Within r²SCAN+rVV10, wurtzite-structure AlN containing 16.7 at.% lithium and 16.7 at.% phosphorus relative to total cations (fully relaxed, one Al<sub>32</sub>Li<sub>8</sub>P<sub>8</sub>N<sub>48</sub> SQS, uniform switching through the layered hexagonal (P6_3/mmc) structure) is found to have a mean anion displacement between the two polarization states, relative to the cations of 1.160 angstrom and a path-averaged Z* per anion of -3.02 e. Within r2SCAN, substitutional Ag on the Ir site at the Σ3 (112)[1-10] symmetric tilt grain boundary of CsCl-type IrAl (solute swapped for an Ir atom 1.4 Å from the plane of the boundary, one per 0.88 nm² of boundary area) (remark: not checked against measurements) is found to have a segregation energy relative to a substitutional site in bulk IrAl (negative = favorable segregation) of -0.76 eV. Within r²SCAN ΔSCF on HSE06 geometries, a Si atom (bonded to 3 C at 1.94 to 1.96 Å; 0.0 Å from the defect's centre; 0.2 Å into the 4H-SiC from the interface) at a Si dangling bond (backed by three C) (charge -1; 0.2 Å into the 4H-SiC from the interface) in a stack of 4H-SiC(1-100)/SiO<sub>2</sub> interface structure (remark: atoms' shifts narrowly missed their lab check; one small model of the interface; the frozen core made Si's shifts 12% too large in test molecules) is found to have a Si 2p chemical shift relative to the same atom in the absence of the defect of -2.09 eV. oxygen vacancy (V_O) close to the interface between amorphous ZrO<sub>2</sub> and amorphous Al<sub>2</sub>O<sub>3</sub> (3-coordinated site (all Zr) in amorphous ZrO<sub>2</sub>, 2.0 Å away from interface 1) was studied in HSE06 (remark: one site in one model; the glass itself may hold the carrier; the defect moves or rebonds away from this site; not converged with the cell's size; a lower structure may be missing; this method missed its lab check; includes rebonding), where its ΔQ (+2/0) equals 17.1 amu^½ Å. the gas-phase dissociative ionization e⁻ + Ti(NMe2)3(OSiH3) → Ti(NMe2)3 + SiH3O⁺ (rearranged) + 2 e⁻ was studied in B2GP-PLYP-D3(BJ)//ωB97X-D3(BJ) (remark: not checked against measurements), where its 0 K thermochemical threshold energy equals 11.78 eV. Within RPBE//rev-vdW-DF2, the reaction cod* → cyclo[CH2CH2CHCHCH2CHCHCH]* + H* on Al/Cu-terminated η2-CuAl(001) (axes b < c < a) (cod: 1,5-cyclooctadiene) is found to have an activation energy from the adsorbed reactant of 1.26 eV and an E<sub>TS</sub> relative to the gas-phase reactant of 0.99 eV. the aqueous equilibrium [Sc(H2O)7]³⁺ + Cl⁻ ⇌ [ScCl(H2O)5]²⁺ + 2 H2O was studied in ωB97M-V/SMD//B3LYP-D4 with 12 explicit outer waters (remark: this method missed its lab check; the method's mean absolute error on like measurements is 2.5 log units), where its base-10 logarithm of the binding constant K at 25 °C equals -2.4 and its standard-state reaction Gibbs free energy (25 °C) equals 13.7 kJ mol⁻¹. the second reaction intermediate for cleaving the Si–O bond of Si(OH)F<sub>2</sub>–OSi(OH)<sub>3</sub> (a cluster representing SiO<sub>2</sub>) with OH⁻ and N(CH<sub>3</sub>)<sub>4</sub>⁺ in water (3 further explicit waters, etchant at 1 mol/L, its parts already together, associative path; at this point: adduct) was studied in B3LYP-D4/C-PCM, where its r(Si–O_leaving) equals 1.664 angstrom. Ge at the coincidence interface of Mo(110) with Ru(0001) (one solute atom per 1.05 nm², matched at 15:16 surface cells, rotated by 24.7°, Ru strained by 3% and 0.9%) was studied in r2SCAN (remark: this method missed its lab check; an idealized interface, with no sites tried inside the Ru), where its change in ideal work of separation per segregant atom, Rice-Wang thermodynamic model, segregant on the Mo fracture surface (negative if embrittling) equals -1.06 eV and its change in the Griffith work of interfacial separation due to the solute (solute on the Mo fracture surface) equals -0.16 J/m2. The reaction H2(g) + CH3* → H* + CH4(g) (exchange with a surface group; the molecule's H atom bonds to the surface group's C atom, and the rest of the molecule stays on the surface) at a surface Ga atom on otherwise clean GaAs(111)A-(2×2) (adjacent As-H group, surface supercell of 1.66 nm²) was studied in HSE06-D3(BJ)//r²SCAN+rVV10 (remark: not checked against measurements), where its ΔE‡ (from the adsorbed state) equals 1.49 eV, its E<sub>TS</sub> relative to separated reactants equals 1.41 eV, its activation energy of the reverse reaction starting from the adsorbed products equals 1.93 eV and its maximum uphill energy along the full pathway through desorption, from any state to any later one equals 1.49 eV. Within rev-vdW-DF2 on r²SCAN+rVV10 geometries, the reaction Si-O + HCl → Si-Cl + H-O of one molecule with one Si-O bond in borosilicate glass (Si<sub>30</sub>B<sub>8</sub>O<sub>72</sub> model, Si:B = 15:4) (attack on Si bonded to 4 O, cleaving one typical 1.62 Å bond to O that bridges 2 Si at 151°) (remark: the same calculation in r2SCAN+rVV10 missed its lab check on reaction energies; the glass is a bond-switching model) is found to have an energy of reaction from the separated gas molecule and glass, negative when energetically favored of 1.12 eV. a shorted FeCAP made of (001)-oriented Pca21 Hf<sub>0.5</sub>Zr<sub>0.5</sub>O<sub>2</sub> and W(110) electrodes (8 cation planes thick, ordered alloy, bcc W strained to fit the film, abrupt single-domain model, polarization counted from cubic fluorite, with Ru in place of the metal of the electrode's first plane at its top interface, polarized toward the top interface, planes counted from the interface that the polarization points away from) was studied in r²SCAN+rVV10 (remark: not checked against measurements; an electrode reconstructed), where its local density of states at the Fermi energy in cation plane 1 equals 0.093 per eV per cation, its local density of states at the Fermi energy in cation plane 2 equals 0.0049 per eV per cation, its local density of states at the Fermi energy in cation plane 3 equals 0.00023 per eV per cation, its local density of states at the Fermi energy in cation plane 4 equals 2e-05 per eV per cation, its local density of states at the Fermi energy in cation plane 5 equals 3.9e-05 per eV per cation and its local density of states at the Fermi energy in cation plane 6 equals 0.00058 per eV per cation.